- LiYF4 (space group I41/a), (001) surface, 10.7 Å film: r2SCAN+rVV10 electron affinity 1.39 eV
- barium calcium uranium oxide Ba2CaUO6 (space group P21/c, No. 14), (010) slab, 9.1 Å film: r2SCAN+D3(BJ) electron affinity 3.32 eV